Simulation summary

ωB97X-D3(BJ) run on gaseous Hf(vinyl)(NMe2)3⁺, doublet, cation of: tris(dimethylamido)(vinyl)hafnium finished: central atom–ligand distance d(Hf–C) = 2.176 Å, minimum Hf–N distance between central atom and ligand = 1.996 Å, longest center-to-ligand Hf–N distance = 2.239 Å, smallest C–Hf–N bond angle = 108 degrees, widest C–Hf–N angle = 116 degrees, N-Hf-N bond angle (min.) = 97 degrees